DFT results

When P on N's site next to a vacancy of N in wurtzite GaN (P63mc) (charge 0, spin 1/2, about Cs symmetry, nucleus: Ga with 2 N at 1.96 Å, 1 P at 2.26 Å and 1 Ga at 2.65 Å, 3.15 Å from the atom with the most spin) is calculated with HSE06 (remark: the isotropic part lacks core polarization), the ⁶⁹Ga A-tensor eigenvalue of least magnitude is 955 MHz, the intermediate-magnitude principal value of the ⁶⁹Ga hyperfine tensor is 956 MHz and the ⁶⁹Ga A-tensor eigenvalue of largest magnitude is 1056 MHz.

We ran HSE06 on a N_O-N_O pair in β-Ga2O3 (C2/m, #12) (charge -1, spin 1/2, on the O site with 3 Ga at a mean 1.87 Å and the O site with 3 Ga at a mean 1.87 Å, about C2h symmetry, nucleus: Ga with 1 N at 1.85 Å and 3 O at 1.85 to 1.88 Å, 1.85 Å from the atom with the most spin, mean of 4 alike) (remark: this charge is never the stable one; the isotropic part lacks core polarization) and found that its ⁶⁹Ga A-tensor eigenvalue of least magnitude is -79.5 MHz, its intermediate-magnitude principal value of the ⁶⁹Ga hyperfine tensor is -85.9 MHz and its ⁶⁹Ga A-tensor eigenvalue of largest magnitude is -87.1 MHz.

We ran HSE06 on a H_i-Li_Zn pair in GaInO4Zn (P2/m, #10) (Ga and Zn ordered in rows, charge +1, spin 1/2, about C1 symmetry, nucleus: Ga with 5 O at 1.85 to 2.11 Å, 1.97 Å from the atom with the most spin) (remark: the isotropic part lacks core polarization) and found that its ⁶⁹Ga A-tensor eigenvalue of least magnitude is -60.4 MHz, its intermediate-magnitude principal value of the ⁶⁹Ga hyperfine tensor is -62.3 MHz and its ⁶⁹Ga A-tensor eigenvalue of largest magnitude is -64.5 MHz.

We ran HSE06 on a V_Ga-V_As pair in zincblende AsGa (charge +1, spin 1/2, about Cs symmetry, nucleus: Ga with 4 As at 2.45 to 2.47 Å, 2.45 Å from the atom with the most spin) (remark: sensitive to the k-mesh; the isotropic part lacks core polarization) and found that its ⁶⁹Ga A-tensor eigenvalue of least magnitude is -47.4 MHz, its intermediate-magnitude principal value of the ⁶⁹Ga hyperfine tensor is -54.3 MHz and its ⁶⁹Ga A-tensor eigenvalue of largest magnitude is -58.1 MHz.